First-principles data

Crystal & Space group & System & Theory & Remark & Result & lab value \\
\hline
hexagonal close-packed lanthanum(10$\bar{1}$0) & - & film 12.7 angstroms in thickness & LDA & - & work function Φ 3.22 eV & La (A3 (hexagonal), P63/mmc): work function = 3.3 eV (thermionic emission) \\
calcium fluoride (CaF$_2$) & Fm$\bar{3}$m & - & GGA-PBEsol & - & unit cell dimension a 5.427 Å & a = 5.451 Å \\
Ta3Nb2C5 & C2/m & neutral Nb vacancy, 30-atom cell & GGA-PBEsol & - & average outward relaxation of the first-neighbor shell around the defect 0.032 Å; maximum change in position of a host atom 0.099 Å & - \\
HfS$_{10}$Sn$_4$ & C2/m & - & r2SCAN+rVV10 & doubtful & m$_e$* 0.65 m_e & - \\
ordered In$_{0.75}$Ga$_{0.25}$P & P$\bar{4}$3m & - & GGA-PBEsol & - & m$_e$* 0.06 m_e & - \\
Be$_4$SSe$_3$Te$_6$Zn$_6$ & Pm & - & GGA-PBE & - & average volume per atom 24.2 Å³ per atom & - \\
hcp magnesium(0001) & - & film 10.3 angstroms in thickness & GGA-PBEsol & - & avg. NN distance r$_{NN}$ 3.172 Å; film thickness t from the outermost nuclear positions 7.833 Å; minimum atomic pair distance r$_{min}$ 3.169 Å & - \\
CSi$_5$ & P$\bar{6}$m2 & neutral point defect V$_{\mathrm{Si}}$ (site 4 of 5), 36-site supercell & GFN1-xTB (tight binding) & - & average DOS within approximately ±0.4 eV of the Fermi level 0.246 states/eV per atom & - \\